Formula & Space group & System & Functional & Remark & Result \\
\hline
AlCo$_8$ & I4/mmm & (001) facet, 7.0 Å film & DFT-HSE06 & - & computed VBM–CBM gap 0.00 eV \\
B$_3$V & C2/m & $\mathrm{Al_{B}}$ (4-fold site), 1 in 18 & GAM & - & DOS within ~0.4 eV of E$_F$ 0.221 states/eV per atom \\
AgMg$_2$Y$_3$ & P4/mmm & (110) facet, 10.4 Å film & r2SCAN+SOC & doubtful: it includes the strain energy of another functional's geometry & surface energy γ 1.06 J/m2 \\
CuNiPd & I4mm & (110) facet, 3.7 Å film & EAM (force field) & - & surface energy γ 1.67 J/m2 \\
Cd$_2$MgS$_3$ & Cc & - & DFT-HSE06 & - & computed VBM–CBM gap 2.84 eV \\
AuPt$_4$Zn$_3$ & Fmmm & - & DFT-r2SCAN & - & a-axis lattice constant 5.699 Å; lattice parameter b 5.701 Å; cell length c 14.60 Å; mass per unit volume 16.43 g/cm^3; nearest-neighbor distance averaged over all atoms 2.680 Å; mean interatomic distance between gold and its 12 nearest neighbouring atoms 2.814 Å \\
CuPdSn$_4$ & Fmmm & neutral $\mathrm{Sn_{Pd}}$, 24-atom cell, from the pure elements & BEEF-vdW & doubtful: it includes the strain energy of another functional's geometry & defect formation enthalpy ΔH$_f$ 2.66 eV \\
Ni$_{13}$Ti$_3$ & P$\bar{6}$m2 & Ti-site vanadium (site 1 of 2), 16.7% V & DFT (LDA) & - & DOS within ~0.4 eV of E$_F$ 1.139 states/eV per atom; spin polarisation near the Fermi level -4.94 %; net spin magnetization integrated over the cell 1.135 μB; maximum atom-resolved spin moment 0.149 μB \\
Ag$_2$AlBS$_4$ & C2 & - & DFT-r2SCAN & - & lowest photon energy hν with α ≥ 10 μm⁻¹ 3.473 eV; reflectivity at 589 nm 20.58 %; refractive index at 589 nm 2.660; k at 589 nm 0.000; refractive index at 193 nm 2.400; k at 193 nm 1.429 \\
Ca$_2$InPd & P4/mmm & $\mathrm{Cd_{In}}$, 1 in 8 & HSEsol & - & DOS within ~0.4 eV of E$_F$ 0.407 states/eV per atom \\
beta-GaSe & - & $\mathrm{Ge_{Se}}$, 1 in 16 & rVV10 & - & substitutional energy 2.27 eV \\
CoNi & - & (001) film, about 8 Å thick ({10-11} on the underlying hexagonal axes), with Ir for the outermost Co & DFT-PBEsol & - & nearest-neighbor distance averaged over all atoms 2.412 Å; geometric thickness (center to center of the outermost atoms) 6.079 Å; separation between a replacement atom and the closest atom in the rest of the thin film 2.400 Å \\
TaTiW2Mo2 & I4/mmm & - & DFT (LDA) & - & DOS within ~0.4 eV of E$_F$ 0.793 states/eV per atom \\
WTiO4 & Pmc21 & N substituting for O (next to 2 W), 1 in 16 & MS-PBEl & - & DOS within ~0.4 eV of E$_F$ 0.337 states/eV per atom \\
Ag$_4$Zn$_3$Zr$_2$ & Fmmm & (001) facet, 13.4 Å film & TASK & - & computed VBM–CBM gap 0.00 eV \\
Pd$_3$V & P6$_3$/mmc & (0001) facet, 8.8 Å film & MEAM (force field) & - & surface energy γ 1.82 J/m2 \\
BrCaI$_2$K & P2$_1$/m & (010) facet, 9.1 Å film & DFT (LDA) & - & electron affinity (EA) 2.11 eV \\
ordered Cs$_{0.5}$Na$_{0.5}$CdSb & P$\bar{3}$m1 & (11$\bar{2}$0) facet, 7.3 Å film & r2SCAN+D3(BJ)-ATM & - & E$_{vac}$ − E$_{VBM}$ 3.65 eV \\
BiMnNa & P4/nmm & neutral $\mathrm{V_{Bi}}$, 24-atom cell & DFT-HSE06 & doubtful: the moment doesn't fit the electron count, so bands are partly filled on this k-mesh & computed HOMO-LUMO gap 0.000 eV; net spin magnetization integrated over the cell 0.500 μB; maximum atom-resolved spin moment 4.339 μB \\
Ge$_2$IrPt & P2$_1$/m & (010) facet, 5.5 Å film & DFT-HSE06 & - & computed VBM–CBM gap 0.00 eV \\
NNiSiY & P4/nmm & (100) facet, 7.2 Å film & mBEEF & - & DOS within ~0.2 eV of E$_F$ 0.534 states/eV per atom \\
pyrite-type N$_2$Si & - & $\mathrm{Ga_{N}}$, 1 in 32 & DFT-r2SCAN & - & net spin magnetization integrated over the cell 2 μB \\
D022 Al$_3$Nb & - & - & DFT (LDA) & - & DOS within ~0.4 eV of E$_F$ 0.181 states/eV per atom \\
Au$_3$Ba$_2$Sb$_4$Sn & C222 & $\mathrm{Sr_{Ba}}$, 1 in 6 & AM05 & - & DOS within ~0.4 eV of E$_F$ 0.326 states/eV per atom \\